Simulation summary

SrRh$_2$Ga$_2$ (P4/nmm), (100)-oriented surface, 8.7 Å film by GGA-PBEsol (remark: doubtful) => density of states within about 0.2 eV of the Fermi level 0.434 states/eV per atom